DFT results

[DD-PBE0 on HSE06 geometries] monoclinic ZrO2 (P21/c), Ga on Zr's site next to interstitial F, charge -1, spin 1/2, about C1 symmetry, nucleus: Zr with 8 O at 2.05 to 2.36 Å, 2.22 Å from the atom with the most spin (remark: this charge is never the stable one): quadrupole interaction constant eQV_zz/h for zirconium-91 = 23.7 MHz, Voronoi atomic spin population ρ = -0.015 electrons